{"compound": "Ru(CH3)Cp(CO)2 adsorbed on Ru(0001) precovered with 7.5 CO per nm²", "system": "A = 1.59 nm²", "method": "r²SCAN+rVV10//rev-vdW-DF2", "remark": "the same calculation in rev-vdW-DF2 missed its lab check on clean surfaces; it may split as it lands", "change in adsorption energy from the clean surface (positive if weaker) [eV]": 0.36}
{"compound": "CH2 adsorbed on Rh(111) precovered with 1.9 acac per nm²", "system": "1.57 nm² cell, acac: acetylacetonate", "method": "RPBE//rev-vdW-DF2", "remark": "the same calculation in rev-vdW-DF2 missed its lab check on clean surfaces; the clean surface's cell may differ in width", "change in adsorption energy from the clean surface (positive if weaker) [eV]": 0.36}
{"compound": "MoCp(CO)2(NO) adsorbed on Mo(110) precovered with 9.1 CO per nm²", "system": "A = 1.75 nm²", "method": "RPBE//rev-vdW-DF2", "remark": "the same calculation in rev-vdW-DF2 missed its lab check on clean surfaces; an adsorbed state may be short-lived; it may split as it lands", "change in adsorption energy from the clean surface (positive if weaker) [eV]": 2.10}
{"compound": "IrCl(CO)3 adsorbed on Ir(111) precovered with 21.3 B per nm²", "system": "1.03 nm² cell", "method": "rev-vdW-DF2", "remark": "this method missed its lab check on clean surfaces; the surface itself rearranges; an adsorbed state may be short-lived; it may split as it lands; the search may have missed a lower arrangement of the layer", "change in adsorption energy from the clean surface (positive if weaker) [eV]": 0.87}